Within HSE06 hybrid DFT, Au₉MnMg₂ in No. 123 is found to have a spin polarisation near the Fermi level of -7.94 % and a largest spin moment on one atom of 4.624 μB.